{"formula": "hexafluoroacetylacetone (enol) adsorbed on bare monoclinic HfO2(001)", "case": "coverage 0.95 per nm², intact", "xc": "r2SCAN+rVV10", "remark": "the surface is metastable, as it has a lower form; at best metastable, as a reacted form is lower in r2SCAN+rVV10; a bond of the surface opens", "largest change in C-F bond length on adsorption [angstrom]": 0.088}
{"formula": "hexafluoroacetylacetone (enol) adsorbed on hydroxylated bixbyite In2O3(111), with 3.4 bridging OH per nm²", "case": "non-dissociative adsorption, θ = 0.56 nm⁻²", "xc": "r2SCAN+rVV10", "remark": "at best metastable, as a reacted form is lower in r2SCAN+rVV10", "largest change in C-F bond length on adsorption [angstrom]": 0.023}